crystal; symmetry; case; theory; remark; result
amorphous Ga-Zn oxide (Ga:Zn = 1:2); -; "Zn atom (bonded to 5 O; to 4 O without the defect; 2.55 Å from the defect) at interstitial H (charge +1; as a hydroxyl; nearest metals Zn at 2.5 Å, Zn at 2.5 Å, Zn at 2.7 Å, Zn at 2.9 Å and Zn at 3.2 Å)"; HSE06 on r²SCAN geometries; "such values missed their lab check; a learned potential made the glass; includes a lasting rearrangement of the glass"; quadrupole coupling C_Q of ⁶⁷Zn -19.3 MHz
wurtzite GaN with Sc on 25% of the cation sites; -; (0001) film at +3% biaxial strain, one quasi-random Ga36Sc12N48 cell, single domain; GGA-PBEsol; not checked against measurements; "piezoelectric constant e33 2.38 C/m²; piezoelectric constant e31 -0.32 C/m²; piezoelectric constant e15 -0.11 C/m²; piezoelectric constant e31,f of a clamped film -1.57 C/m²"
(100) face of β-ZrF4; -; "ligand transfer F* + AlCl(CH3)2 → CH3* + AlFCl(CH3), which hands CH3 to a top Zr atom (originally bonded to 6 F; already with 2 CH3 in place of as many F), 1.54 nm² cell"; r²SCAN+rVV10; the ligand ends on another atom; C-Zr distance in the product between the atoms that were meant to bond 3.89 Å
TiO2:In,F (rutile, 1 In_Ti + 1 F_O in 8 f.u.); -; lowest arrangement found, stress-free, space group Cm, the ideal rutile cell's axes a ≤ b, single domain at 0 K and fixed strain; GGA-PBEsol; "the same calculation in r2SCAN+rVV10 missed its lab check; a very soft mode makes the permittivity uncertain along one axis; the cell is polar, so this may be a frozen ferroelectric's response; undoped rutile TiO2 comes out much too soft"; "lowest principal static permittivity 71.6; middle principal static permittivity 183; highest principal static permittivity 402"
Zn–Sr pair (neutral atoms, isolated); -; lowest electronic state found, the interaction energy over the bare nuclei's repulsion; scalar-relativistic r²SCAN; not checked against measurements; "screening function (2 Å apart) 0.000516; screening function (2.2 Å apart) 0.000325; screening function (2.4 Å apart) 0.000207; screening function (2.6 Å apart) 0.000139; screening function (2.8 Å apart) 7.81e-05; screening function (3 Å apart) 2.95e-05"
T-phase (P42/nmc) ZrO2 (101) film with 5 layers of metal ions and vacuum on both sides; -; indexed on a 3.6 × 3.6 × 5.2 Å cell, with 3 H2O taken up on each face per 45 Å² cell; PBEsol on r²SCAN+rVV10 geometries; not checked against measurements; "energy relative to the bulk monoclinic (P21/c) phase and free H2O at 0 K 65.7 meV per cation; energy of the crystal that it was cut from relative to the bulk monoclinic (P21/c) phase 78.7 meV per cation"
low-density a-InGaZnO4 model with ρ = 5.24 g·cm⁻³; -; O atom (bonded to 1 In, 1 Ga and 1 Zn at 1.87 to 2.07 Å), defect-free, quenched sample 1; LAK on r²SCAN geometries; "such values missed their lab check; a learned potential made the glass; the sign means little, as η is near 1"; quadrupole coupling C_Q of ¹⁷O -4.10 MHz
gaseous BrF3; -; name: bromine trifluoride; binary-encounter-Bethe (BEB) theory on Hartree-Fock orbitals with an ωB97M-V threshold; not checked against measurements; "peak total electron-impact ionization cross section 6.02 Å²; electron energy at the peak of the ionization cross section 110 eV"
methanol vapor adsorbed on unpassivated Ti(0001); -; coverage 0.84 per nm², intact; r²SCAN+rVV10; "the slab's magnetism is unchecked; the slab's magnetism is probably much exaggerated; at best metastable, as a reacted form is lower in r2SCAN+rVV10; some Bader basins are ill defined"; net Bader charge on the adsorbate -0.13 e
an As dangling bond (backed by one As, one Ga and one In) with added H near the interface of Al2O3 on As-terminated In0.5Ga0.5As(001); -; 0.9 Å into the In0.5Ga0.5As from interface 1, the upper As-terminated (001) face of In0.5Ga0.5As against Al2O3; HISS; "one site in one model; the carrier is trapped on other atoms nearby; a lower structure may be missing; not checked against measurements"; "binding energy (positive if bound) relative to a free H atom (charge 0 before and after) 2.92 eV; binding energy (positive if bound) relative to a free H atom (Fermi level at the VBM of In0.5Ga0.5As) 2.92 eV"
gas-phase dissociation GeMe3(NEtMe) → GeMe3 + NEtMe; -; -; r²SCAN-D4//ωB97X-D3(BJ); not checked against measurements; bond dissociation energy at 0 K 2.89 eV
amorphous phase of In-Ga-Zn-O with 3:1:1 cation stoichiometry; -; "Ga atom (bonded to 6 O; to 4 O without the defect; 2.32 Å from the defect) at interstitial H (charge -1; as a hydroxyl; nearest metals Ga at 2.3 Å, In at 2.5 Å, In at 2.5 Å, In at 2.8 Å and Ga at 2.9 Å)"; LAK on r²SCAN geometries; "such values missed their lab check; a learned potential made the glass; it may ionize in a larger cell; metals trap two of the electrons, and in HSE06 such forms are almost never as stable as charge +1; includes a lasting rearrangement of the glass"; quadrupole coupling C_Q of ⁷¹Ga -11.8 MHz
gas-phase reaction Rh(Me-amd)(CO)2 → Rh(Me-amd)(CO) + CO; -; Me-amd: N,N'-dimethylacetamidinato; ωB97M(2)//PBE0-D3(BJ); not checked against measurements; bond dissociation enthalpy at 298 K 221.9 kJ/mol
amorphous phase of In-Ga-Zn-O with 5:1:3 cation stoichiometry; -; "Zn atom (neighbours O at 1.92, 1.99, 2.07 and 2.21 Å; H at 1.68 Å; nearest metal Zn at 2.77 Å; 1.68 Å from the defect) at interstitial H (charge -1; as H on metal; nearest metals Zn at 1.7 Å, In at 1.7 Å, Zn at 2.5 Å, In at 3.1 Å and In at 3.3 Å)"; HSE06 ΔSCF on r²SCAN geometries; "not checked against measurements; a learned potential made the glass; usually not the lowest form at this charge; without the cell's charged background, about 0.2 eV higher per unit of positive charge"; core-level Zn 2p binding-energy shift (relative to its element's mean in the defect-free film) -0.31 eV
cubic Mo; Im-3m; Mo-site Ir at the energy barrier top for 1/2[11-1] shear on (112); r²SCAN; -; "Bader charge of Ir (on the site nearest the fault plane) -1.32 e; distance from Ir to its nearest atom (on the site nearest the fault plane) 2.63 Å; Bader charge of Ir (far from the fault) -1.39 e; distance from Ir to its nearest atom (far from the fault) 2.761 Å; relaxation volume (far from the fault) -1.3 Å³"
H2 adsorbed on Si-terminated C54-TiSi2(111) precovered with 8.8 Si per nm²; -; 1.36 nm² cell; r²SCAN+rVV10//rev-vdW-DF2; the same calculation in rev-vdW-DF2 missed its lab check on clean surfaces; "adsorption energy (negative if bound) -0.04 eV; change in adsorption energy from the clean surface (positive if weaker) 0.00 eV"
Cl2 adsorption on hydroxylated hexagonal La2O3(0001), OH coverage 10.0 nm⁻²; -; coverage 0.83 per nm², intact; r²SCAN+rVV10; "not checked against measurements; one of several forms of this termination; the surface is metastable, as it has a lower form; at best metastable, as a reacted form is lower in r2SCAN+rVV10; a bond of the surface opens"; adsorption energy (negative if bound) -0.87 eV
splitting of the silicon model compound Si(OH)3-SiH3 at the Si-Si bond by the HF2⁻ anion in water; -; 4 further explicit waters, etchant at 1 mol/L, associative path; PBE0-D3(BJ)/SMD//B3LYP-D4; "this method missed its lab check; the change with temperature is unreliable"; log10 of the Eyring rate per bond in s⁻¹ (80 °C, 1 mol/L of etchant) 3.9
bare Cu(111); -; "O atom (bonded to C, and to Cu of the surface; accepting an H bond from O) of intact adsorbed acetylacetone (enol), coverage 1.14 per nm²"; r²SCAN ΔSCF on r²SCAN+rVV10 geometries; its lab check passed, but had no case like this; core-level O 1s binding energy (from the Fermi level, calibrated to one measured line) 531.33 eV
Cp adsorbed on Rh(211); -; -; optB88-vdW//rev-vdW-DF2; the same calculation in rev-vdW-DF2 missed its lab check; formation energy (against CH4(g) and H2(g)) 3.55 eV
amorphous phase of In-Ga-Zn-O with 10:1:1 cation stoichiometry; -; "In atom (bonded to 5 O; 3.73 Å from the defect) at an O vacancy holding two H (charge +2; as one H on metal and a hydroxyl; the missing O was bonded to 3 In; nearest metals In at 1.8 Å, In at 2.3 Å, In at 2.3 Å, In at 3.2 Å and In at 3.6 Å)"; r²SCAN; "not checked against measurements; a learned potential made the glass; without the cell's charged background, about 0.2 eV higher per unit of positive charge; with the core hole its sign may differ"; "initial-state In 1s binding-energy shift (relative to its element's mean in the defect-free film) 0.36 eV; initial-state In 1s binding-energy shift (relative to the same atom without the defect) 0.09 eV"
gaseous GaH3(thf); -; name: trihydrido(tetrahydrofuran)gallium; PBE0-D3(BJ)//ωB97X-D3(BJ); "not checked against measurements; the ion is at best metastable"; anion vertical detachment energy (the anion is in loosely held pieces) 1.24 eV
Zr adatom on the Si-terminated ZrSi(010) surface (CrB structure); -; ideal cut, lowest-energy termination; GGA-PBEsol; "not checked against measurements; uses lower magnetic states in which it wasn't relaxed"; effective formation energy (against the bulk, stoichiometric crystal at 300 °C) 2.83 eV
tetragonal CuAl2; I4/mcm; freestanding 1.84 nm thick membrane with (110) surface orientation, made, 17 atomic layers, both faces Al-terminated and cut 1.35 Å above the next Al layer, with 4.9 F atoms/nm² adsorbed in an ordered layer on the top face, 300 K, current along [001]; RPBE on rescaled r²SCAN geometries; not checked against measurements; "ballistic conductance per width (Fermi level shifted by -0.2 eV) 15.6 G₀/nm; ballistic conductance per width (Fermi level shifted by -0.1 eV) 15.2 G₀/nm; ballistic conductance per width (Fermi level shifted by +0.1 eV) 16.1 G₀/nm; ballistic conductance per width (Fermi level shifted by +0.2 eV) 15.1 G₀/nm"